Computed values

compound; space group; functional; remark; hole effective mass m_h* harmonically averaged over directions [m_0]
MgCd2STe2; C2; TASK; -; 0.504
RbAgF2; R-3m; r2SCAN; doubtful; 4.344